Simulation summary

r2SCAN+SOC predicts that the (100) surface of perovskite SrIrO3 (space group Pnma, #62) (11.2-Å-thick slab) (remark: doubtful: the cells may differ in a second way, such as a distortion that only some of them made, so their differences needn't come from the stated change) has a density of states within about 0.2 eV of the Fermi level of 0.657 states/eV per atom. hybrid DFT (HSE06) predicts that a substitutional cadmium impurity at the indium site (CdIn) in AgZnInSe3 (space group Cm, #8) (1/6 substitution) has a calculated widest gap near the Fermi level of 0.911 eV and a calculated gap between filled and empty levels of 0.000 eV. vdW-DF-cx gives a substitutional manganese impurity at the ruthenium site (MnRu) in RuCoCu2 (space group P4/mmm, #123) (1/9 substitution) a density of states within about 0.4 eV of the Fermi level of 1.162 states/eV per atom, a spin polarisation near the Fermi level of -31.85 %, a net spin moment of the cell of 20.52 μB and a largest spin moment on one atom of 3.048 μB. DFT (PBEsol) predicts that a neutral Sn interstitial in Sn3Ge3Si8 (space group P1) (42-atom cell, from the pure elements) has a formation energy of 2.47 eV. MEAM (force field) predicts that the (100) surface of V5Pd (space group C2/m, #12) (13.3-Å-thick slab) has a surface energy of 2.71 J/m². r2SCAN+D3(BJ) predicts that a freestanding sheet of Sn3Ge2S2Se8 (space group Cm, #8) (2 monolayers) (remark: doubtful) has an ionization potential of 6.20 eV. MACE-MPA-0 (machine-learned potential) gives a substitutional tin impurity at the germanium site (SnGe) (site 1 of 3) in Sc2Pt3IrGe4 (space group C222, #21) (1/12 substitution) a substitution energy of 0.27 eV. r2SCAN+SOC gives BaSrIr2Rh4In8 (space group P2/m, #10) (remark: doubtful: it includes the strain energy of another functional's geometry) a formation energy of -0.40 eV per atom. DFT (PBEsol) gives a neutral Fe-on-Pt antisite in FeRh2Pt (space group P4/mmm) (32-atom cell, from the pure elements) a formation energy of 0.63 eV. SG4 gives the (001) surface of Ba2InO4 (space group I4/mmm, #139) (13.2-Å-thick slab) a work function of 3.94 eV. MACE-MPA-0 (machine-learned potential) predicts that Ag21Al2Sn (space group Immm) has a bulk modulus of 78 GPa. HSE06+D3(BJ) predicts that Au2BrI (space group P42cm, #101) (remark: doubtful: it includes the strain energy of another functional's geometry) has a formation energy of -0.20 eV per atom.